Within r²SCAN, from the Fermi surface, TaRh4Ga3 [I4/mmm] is found to have a ⟨ωp⟩ of 4.16 eV.

NdRh2Al10 intermetallic [#63] was studied in r²SCAN, from the Fermi surface, where its ⟨ωp⟩ equals 2.72 eV.

Ni2Se (nickel selenide) [#129] was studied in r²SCAN, from the Fermi surface, where its ⟨ωp⟩ equals 4.51 eV.

Within r²SCAN, from the Fermi surface, MnNi6Zn intermetallic [#123] is found to have a ⟨ωp⟩ of 5.52 eV.

Within r²SCAN, from the Fermi surface, Ti4V3 [R-3m] is found to have a ⟨ωp⟩ of 2.69 eV.

YHfN2 (yttrium hafnium nitride) [#166] was studied in r²SCAN, from the Fermi surface, where its ⟨ωp⟩ equals 6.37 eV.

Bi4Sb3Te [#6] was studied in r²SCAN+rVV10, from the Fermi surface, where its ⟨ωp⟩ equals 5.08 eV.

Within r²SCAN+rVV10, from the Fermi surface, LiTa2Se4 [Pnnm] is found to have a ⟨ωp⟩ of 2.54 eV.

Within r²SCAN, from the Fermi surface, Li3Cu4Al2 intermetallic [#164] is found to have a ⟨ωp⟩ of 7.53 eV.

Within r²SCAN, from the Fermi surface, Nb4CrSi3 (niobium chromium silicide) [#140] is found to have a ⟨ωp⟩ of 1.94 eV.

Within r²SCAN, from the Fermi surface, Ta2CoAl8 [P4/mmm] is found to have a ⟨ωp⟩ of 4.77 eV.

Mg2InN [P63/mmc] was studied in r²SCAN, from the Fermi surface, where its ⟨ωp⟩ equals 4.88 eV.

Within r²SCAN, from the Fermi surface, Ca2Ni2In intermetallic [#15] is found to have a ⟨ωp⟩ of 2.77 eV.

B2 YRh [Pm-3m] was studied in r²SCAN+rVV10, from the Fermi surface, where its ⟨ωp⟩ equals 4.55 eV.

LaCr2Si2C [#123] was studied in r²SCAN, from the Fermi surface, where its ⟨ωp⟩ equals 2.13 eV.

ZrAl3C3 [P63/mmc] was studied in r²SCAN, from the Fermi surface, where its ⟨ωp⟩ equals 4.24 eV.

MgPd6Cu2 [P42/mnm] was studied in r²SCAN, from the Fermi surface, where its ⟨ωp⟩ equals 4.48 eV.

Ti3Ge (titanium germanide) [#82] was studied in r²SCAN, from the Fermi surface, where its ⟨ωp⟩ equals 1.47 eV.

Within r²SCAN, from the Fermi surface, ScHf3N4 [Pm-3m] is found to have a ⟨ωp⟩ of 8.03 eV.

Within r²SCAN, from the Fermi surface, Ti3Bi2 intermetallic [#166] is found to have a ⟨ωp⟩ of 1.91 eV.

Within r²SCAN, from the Fermi surface, Nb3C [P6322] is found to have a ⟨ωp⟩ of 3.47 eV.

Mg2ZrSn intermetallic [#123] was studied in r²SCAN+rVV10, from the Fermi surface, where its ⟨ωp⟩ equals 4.07 eV.

Within r²SCAN+rVV10, from the Fermi surface, Th2Se3 (thorium selenide) [#166] is found to have a ⟨ωp⟩ of 2.73 eV.

Within r²SCAN, from the Fermi surface, MgPd5P (magnesium palladium phosphide) [#123] is found to have a ⟨ωp⟩ of 4.23 eV.